Calculated properties

Ti4V2Au5C5 (P63/mmc); r2SCAN; formation enthalpy: -0.58 eV atom⁻¹
monoclinic Ta₁₉Pt₃Zn₈(100) (Cm, #8); r2SCAN; surface energy σ: 2.28 J m-2
Al2AsP (P-4m2); r2SCAN; net magnetic moment μ: 0.00 μ_B/atom
BaPdPt2 (Cm), (001) surface; r2SCAN; surface energy σ: 1.00 J m-2
orthorhombic Ba₂WO₅ (Pnma, #62); r2SCAN; modulus of rigidity: 48 GPa; Young's modulus E: 122 GPa
SbAs3O6 (P21); r²SCAN+rVV10; bulk modulus B: 23 GPa
CaBiAlTiO6 (R3), (0001) surface; r2SCAN; surface energy σ: 1.23 J m-2
Cu2InAlSe3S (P1); DD-RSH-CAM with spin-orbit coupling; theoretical minimum direct energy gap less the fundamental gap with the dielectric-dependent range-separated hybrid DD-RSH-CAM: 0.00 eV
tetragonal Cs₂AuIn₆ (I4/mmm, #139); r²SCAN+rVV10; net magnetic moment μ: 0.00 μ_B/atom
hexagonal ScFe₆Sn₅Ge (P6̄m2, #187); r2SCAN; bulk modulus B: 110 GPa
orthorhombic Ti₈Al₂SbN₄ (Pmm2, #25); r2SCAN; modulus of rigidity: 90 GPa; Young's modulus E: 224 GPa
monoclinic Y₃SiTe₂ (C2/m, #12); r²SCAN+rVV10; atomic volume: 27.8 Å³ per atom